Computed values

| compound | symmetry | case | functional | remark | result |
|---|---|---|---|---|---|
| wurtzite GaN(0001) sandwiched between short-circuited Ru(0001) electrodes | - | 8 cation planes thick, hcp Ru strained to fit the film, abrupt single-domain model, planes counted from the interface that the polarization points away from | r2SCAN+rVV10 | not checked against measurements | out-of-plane polar cation-anion offset in cation plane 1 0.65 Å; out-of-plane polar cation-anion offset in cation plane 2 0.64 Å; out-of-plane polar cation-anion offset in cation plane 3 0.65 Å; out-of-plane polar cation-anion offset in cation plane 4 0.65 Å; out-of-plane polar cation-anion offset in cation plane 5 0.65 Å; out-of-plane polar cation-anion offset in cation plane 6 0.65 Å |
| baddeleyite-type hafnium oxide | - | Rh interstitial defect, net magnetization 0 μB (q = +1), 1 μB (q = 0) | DD-r2SCAN | one charge is never the lowest (negative U); such values missed their lab check | relaxation energy (charge +1, from the geometry of charge 0) 1.72 eV; Huang Rhys factor (charge +1, from the geometry of charge 0) 65; effective phonon energy (charge +1, along the +1/0 configuration coordinate) 23 meV; relaxation energy (charge 0, from the geometry of charge +1) 1.49 eV; Huang Rhys factor (charge 0, from the geometry of charge +1) 59; effective phonon energy (charge 0, along the +1/0 configuration coordinate) 22 meV |
| surface reaction CH$_{2}$OH_ads → CH$_{2}$_ads + OH_ads over Ru(10$\bar{1}$1) | - | - | RPBE//rev-vdW-DF2 | not checked against measurements | reaction energy (each species adsorbed separately) -1.03 eV |
| SiH$_{3}$SiHSiH$_{3}$(ads) on TiSi$_{2}$(111) (C54 phase, Si termination) with a precoverage of 8.8 Si/nm² | - | slab area 1.36 × 10⁻¹⁴ cm² per cell | RPBE//rev-vdW-DF2 | the same calculation in rev-vdW-DF2 missed its lab check on clean surfaces | formation energy (against SiH4(g) and H2(g)) 0.03 eV; change in adsorption energy from the clean surface (positive if weaker) -0.23 eV |
| gas-phase DEA reaction WF$_{2}$Cl$_{2}$ + e⁻ → WFCl$_{2}$ + F⁻ | - | - | ωB97M-V//ωB97X-D3(BJ) | not checked against measurements | thermochemical threshold energy at 0 K 1.69 eV |
| O-precovered Mo(110) (8.0 O per nm²) with adsorbed C$_{6}$H$_{6}$ | - | slab area 1.12 × 10⁻¹⁴ cm² per cell | rev-vdW-DF2 | the layer rearranges into a higher form than its reference, and a lower one may exist | net Bader charge on the adsorbate -0.64 e; work function change on adsorption -0.55 eV; highest harmonic wavenumber of the adsorbate 3086 cm-1 |
| the gas-phase silylation Al(CH3)2Cl + SiH4 → Al(SiH3)(CH3)2 + HCl | - | - | transition-state theory with Eckart tunneling on PBE0-D3(BJ)//ωB97X-D3(BJ) | not checked against measurements | log10 of the rate constant in cm³ molecule⁻¹ s⁻¹ (100 °C, high-pressure limit) -33.2; log10 of the rate constant in cm³ molecule⁻¹ s⁻¹ (200 °C, high-pressure limit) -28.9; log10 of the rate constant in cm³ molecule⁻¹ s⁻¹ (300 °C, high-pressure limit) -26.0; log10 of the rate constant in cm³ molecule⁻¹ s⁻¹ (400 °C, high-pressure limit) -23.9 |
| interstitial H near the interface of SiO2 on Si(001) under 1.5% biaxial compression | - | 8.3 Å from interface 1 into the Si, q = +1: bonded to 2 Si, q = -1: bonded to 1 Si | HSE06 | one site in one model; shallow levels aren't counted | stable charge with the Fermi level at the VBM of Si 1 e; stable charge with the Fermi level at the CBM of Si -1 e |
| amorphous InGaZnO4 | - | O atom (bonded to 2 Ga and 1 Zn; 2.82 Å from the defect) (the higher in coupling of 2 such) at an O vacancy holding one H (charge -1; as H on metal; the missing O was bonded to 2 Ga and 1 Zn; nearest metals Ga at 1.6 Å, Zn at 1.6 Å, Ga at 1.9 Å, Zn at 3.6 Å and Ga at 3.8 Å) | HSE06 on r2SCAN geometries | such values missed their lab check; a learned potential made the glass; metals trap two of the electrons, and in HSE06 such forms are almost never as stable as charge +1; includes a lasting rearrangement of the glass | quadrupole coupling C_Q of ¹⁷O 5.11 MHz |
| bare NiSi(010), in the setting Pnma, whose b is the shortest axis | - | C atom (bonded to F, and to 2 Si and Ni of the surface) of intact adsorbed CF, coverage 0.89 per nm² | PBEsol ΔSCF on r2SCAN+rVV10 geometries | its lab check passed, but had no case like this; the thin slab distorts; the surface is metastable, as it has a lower form; a bond of the surface opens | core-level C 1s binding energy (from the Fermi level, calibrated to one measured line) 284.52 eV |
| H$_{3}$PO$_{4}$-mediated Si–N bond cleavage in the Si(NH$_{2}$)$_{2}$F-N(SiH$_{3}$)$_{2}$ cluster model of SiN_x in water | - | 1 M etchant, 3 more waters treated explicitly, associative channel | LC-ωPBE-D3(BJ)/SMD//B3LYP-D4 | this method missed its lab check; the change with temperature is unreliable; probably overstates the barrier, as another protonated group would leave first; ωB97M-V's Si-N barriers are far below those from measured etch rates | log10 of the Eyring rate per bond in s⁻¹ (80 °C, 1 mol/L of etchant) 6.4; log10 of the Eyring rate per bond in s⁻¹ (160 °C, 1 mol/L of etchant) 7.0 |
| rutile titanium dioxide | P4$_{2}$/mnm | Ti-site P | DD-RSH-CAM | a further charge may be stable; this method missed its lab check | highest stable charge 1 e; lowest stable charge 0.00 e |
| near-interface O vacancy in Si$_{4}$O$_{5}$N$_{2}$/Si(001) | - | 0.3 Å into the amorphous Si4O5N2 from interface 1, total charge +1, reaction: Si-H-Si → Si-Si + H on a nearby anion | r2SCAN + harmonic transition-state theory | one path at one site in one model; an end point may not be fully relaxed; more than one step, with one saddle converged; the products have a lower arrangement; only H's modes are counted; no tunnelling; not checked against measurements | kinetic isotope effect on the reverse rate, hydrogen over deuterium (at 125 °C) 5.1; kinetic isotope effect on the reverse rate, hydrogen over deuterium (at 400 °C) 2.7 |
| pair of neutral Sc and Sb atoms in vacuum | - | lowest-energy state found, separate α and β spatial orbitals | scalar-relativistic r2SCAN | - | expectation value of S² (0.25 Å apart) 2.01; expectation value of S² (0.3 Å apart) 2.01; expectation value of S² (0.35 Å apart) 2.01; expectation value of S² (0.4 Å apart) 0.00; expectation value of S² (0.45 Å apart) 0.00; expectation value of S² (0.5 Å apart) 2.01 |
| am-Ga$_{2}$O$_{3}$ | - | O atom (neighbours Ga at 1.87 Å (which has 4 O), Ga at 1.88 Å (5 O), Ga at 1.89 Å (4 O); 2.4 Å from the defect) at an O vacancy (charge 0; the missing O was bonded to 4 Ga; nearest metals Ga at 1.5 Å, Ga at 1.8 Å, Ga at 2.3 Å, Ga at 2.3 Å and Ga at 3.4 Å) | r2SCAN ΔSCF | not checked against measurements; a learned potential made the glass | core-level O 1s binding-energy shift (relative to its element's mean in the defect-free film) 0.46 eV |
| amorphous oxide with a metal composition of In:Ga:Zn = 1:3:2 | - | O atom (bonded to 1 Ga and 3 Zn; to 1 Ga and 2 Zn without the defect; 2.36 Å from the defect) at interstitial H (charge +1; as a hydroxyl; nearest metals Zn at 2.4 Å, In at 2.4 Å, Zn at 2.5 Å, Zn at 2.7 Å and Zn at 2.7 Å) | r2SCAN | such values missed their lab check; a learned potential made the glass | quadrupole coupling C_Q of ¹⁷O -3.44 MHz; field-gradient asymmetry η 0.79 |